Simulation summary

According to r²SCAN, Cr5WV6 (space group Cmmm) has a partial DOS of V 3d states at EF per eV and V atom of 0.91, a partial DOS of W 5d states at EF per eV and W atom of 0.75 and a partial DOS of Cr 3d states at EF per eV and Cr atom of 0.94.
According to r²SCAN, Ga3CuPd4Ba2 (space group P-4m2) has a partial DOS of Ba 5d states at EF per eV and Ba atom of 0.49, a partial DOS of Pd 4d states at EF per eV and Pd atom of 0.22, a partial DOS of Cu 3d states at EF per eV and Cu atom of 0.10, a partial DOS of Ga 4s states at EF per eV and Ga atom of 0.074 and a partial DOS of Ga 4p states at EF per eV and Ga atom of 0.68.
At the r²SCAN level, Ga2Pt4MgY (space group R-3m) shows a partial DOS of Y 4d states at EF per eV and Y atom of 0.73, a partial DOS of Pt 5d states at EF per eV and Pt atom of 0.23, a partial DOS of Ga 4s states at EF per eV and Ga atom of 0.066 and a partial DOS of Ga 4p states at EF per eV and Ga atom of 0.40.
According to r²SCAN, AgCaGe (space group Imm2) has a partial DOS of Ca 3d states at EF per eV and Ca atom of 0.33, a partial DOS of Ag 4d states at EF per eV and Ag atom of 0.031, a partial DOS of Ge 4s states at EF per eV and Ge atom of 0.032 and a partial DOS of Ge 4p states at EF per eV and Ge atom of 0.21.
According to r²SCAN, Pt3SrBa3 (space group R-3) has a partial DOS of Ba 5d states at EF per eV and Ba atom of 0.49, a partial DOS of Sr 4d states at EF per eV and Sr atom of 0.34 and a partial DOS of Pt 5d states at EF per eV and Pt atom of 0.085.
At the r²SCAN level, PdLa2Si (space group Amm2) shows a partial DOS of La 5d states at EF per eV and La atom of 0.49, a partial DOS of La 4f states at EF per eV and La atom of 0.064, a partial DOS of Pd 4d states at EF per eV and Pd atom of 0.12 and a partial DOS of Si 3p states at EF per eV and Si atom of 0.34.
At the r2SCAN+rVV10 level, Ag3SrSb2 (space group C2/m) shows a partial DOS of Sr 4d states at EF per eV and Sr atom of 0.18, a partial DOS of Ag 4d states at EF per eV and Ag atom of 0.056, a partial DOS of Sb 5s states at EF per eV and Sb atom of 0.032 and a partial DOS of Sb 5p states at EF per eV and Sb atom of 0.44.
At the r²SCAN level, AlGa3Au4Ba2 (space group P-4m2) shows a partial DOS of Ba 5d states at EF per eV and Ba atom of 0.63, a partial DOS of Au 5d states at EF per eV and Au atom of 0.095, a partial DOS of Ga 4s states at EF per eV and Ga atom of 0.041, a partial DOS of Ga 4p states at EF per eV and Ga atom of 0.75 and a partial DOS of Al 3p states at EF per eV and Al atom of 0.61.
According to r²SCAN, AlGa2Ti2 (space group Cmc21) has a partial DOS of Ti 3d states at EF per eV and Ti atom of 1.07, a partial DOS of Ga 4s states at EF per eV and Ga atom of 0.021, a partial DOS of Ga 4p states at EF per eV and Ga atom of 0.15 and a partial DOS of Al 3p states at EF per eV and Al atom of 0.14.
According to r²SCAN, V2IrS4 (space group C2/m) has a partial DOS of Ir 5d states at EF per eV and Ir atom of 0.36, a partial DOS of V 3d states at EF per eV and V atom of 0.57 and a partial DOS of S 3p states at EF per eV and S atom of 0.083.
According to r²SCAN, Al5Ga3 (space group Fmmm) has a partial DOS of Ga 4s states at EF per eV and Ga atom of 0.13, a partial DOS of Ga 4p states at EF per eV and Ga atom of 0.24 and a partial DOS of Al 3p states at EF per eV and Al atom of 0.24.
According to r²SCAN, SnPdNiHf (space group F-43m) has a partial DOS of Hf 5d states at EF per eV and Hf atom of 0.62, a partial DOS of Ni 3d states at EF per eV and Ni atom of 0.52, a partial DOS of Pd 4d states at EF per eV and Pd atom of 0.20, a partial DOS of Sn 5s states at EF per eV and Sn atom of 0.018 and a partial DOS of Sn 5p states at EF per eV and Sn atom of 0.22.
At the r2SCAN+rVV10 level, Nb2CrTe6 (space group C2/m) shows a partial DOS of Cr 3d states at EF per eV and Cr atom of 0.25, a partial DOS of Nb 4d states at EF per eV and Nb atom of 0.82, a partial DOS of Te 5s states at EF per eV and Te atom of 0.010 and a partial DOS of Te 5p states at EF per eV and Te atom of 0.32.
At the r²SCAN level, Ir3NiSi2 (space group Pmc21) shows a partial DOS of Ni 3d states at EF per eV and Ni atom of 0.73, a partial DOS of Ir 5d states at EF per eV and Ir atom of 0.65 and a partial DOS of Si 3p states at EF per eV and Si atom of 0.13.
At the r²SCAN level, Zn2MgBa8 (space group C2/m) shows a partial DOS of Ba 5d states at EF per eV and Ba atom of 0.92 and a partial DOS of Zn 3d states at EF per eV and Zn atom of 0.004.
According to r²SCAN, YNiCuIn (space group F-43m) has a partial DOS of Y 4d states at EF per eV and Y atom of 0.81, a partial DOS of Ni 3d states at EF per eV and Ni atom of 0.79, a partial DOS of Cu 3d states at EF per eV and Cu atom of 0.15, a partial DOS of In 5s states at EF per eV and In atom of 0.024 and a partial DOS of In 5p states at EF per eV and In atom of 0.55.
At the r²SCAN level, AgPt3Ca6 (space group P21/m) shows a partial DOS of Ca 3d states at EF per eV and Ca atom of 0.36, a partial DOS of Pt 5d states at EF per eV and Pt atom of 0.095 and a partial DOS of Ag 4d states at EF per eV and Ag atom of 0.031.
According to r²SCAN, LaNi2Al9 (space group P6/mmm) has a partial DOS of La 5d states at EF per eV and La atom of 1.24, a partial DOS of La 4f states at EF per eV and La atom of 0.19, a partial DOS of Ni 3d states at EF per eV and Ni atom of 0.35 and a partial DOS of Al 3p states at EF per eV and Al atom of 0.19.
According to r²SCAN, Pd6Sr2BAs (space group R-3m) has a partial DOS of Sr 4d states at EF per eV and Sr atom of 0.27, a partial DOS of Pd 4d states at EF per eV and Pd atom of 0.35, a partial DOS of B 2p states at EF per eV and B atom of 0.44, a partial DOS of As 4s states at EF per eV and As atom of 0.026 and a partial DOS of As 4p states at EF per eV and As atom of 0.80.
At the r²SCAN level, Y7AlS5 (space group Cmcm) shows a partial DOS of Y 4d states at EF per eV and Y atom of 0.84, a partial DOS of Al 3p states at EF per eV and Al atom of 0.22 and a partial DOS of S 3p states at EF per eV and S atom of 0.064.
At the r²SCAN level, CaNi3Al2 (space group P6/mmm) shows a partial DOS of Ca 3d states at EF per eV and Ca atom of 0.15, a partial DOS of Ni 3d states at EF per eV and Ni atom of 0.25 and a partial DOS of Al 3p states at EF per eV and Al atom of 0.27.
According to r²SCAN, IrSi64 (space group R-3m) has a partial DOS of Ir 5d states at EF per eV and Ir atom of 1.24 and a partial DOS of Si 3p states at EF per eV and Si atom of 0.11.
At the r²SCAN level, Pt3Ba2SbO12 (space group R-3m) shows a partial DOS of Ba 5d states at EF per eV and Ba atom of 0.041, a partial DOS of Pt 5d states at EF per eV and Pt atom of 0.52, a partial DOS of Sb 5s states at EF per eV and Sb atom of 0.003, a partial DOS of Sb 5p states at EF per eV and Sb atom of 0.017 and a partial DOS of O 2p states at EF per eV and O atom of 0.28.
According to r2SCAN+rVV10, Sc3Sb2Te (space group P63/mmc) has a partial DOS of Sc 3d states at EF per eV and Sc atom of 0.65, a partial DOS of Sb 5s states at EF per eV and Sb atom of 0.001, a partial DOS of Sb 5p states at EF per eV and Sb atom of 0.045, a partial DOS of Te 5s states at EF per eV and Te atom of 0.003 and a partial DOS of Te 5p states at EF per eV and Te atom of 0.037.